| Compound | Symmetry | Case | Theory | Result |
|---|---|---|---|---|
| orthorhombic NbCo₂Ni₂Ag | No. 44 | - | DFT (LDA) | magnetic moment 0.09 μB per atom |
| rhombohedral La₄In₃ | No. 148 | - | DFT-PBEsol | heat of formation -0.45 eV/atom |
| (112̄0) rhombohedral Sc₄IrCu₂In surface | No. 166 | film thickness 11.6 Å | DFT-PBEsol | γ_surf 1.37 J/m² |
| orthorhombic Hf₃ZnO | No. 63 | - | hybrid DFT (HSE06) | theoretical E_gap 0.00 eV |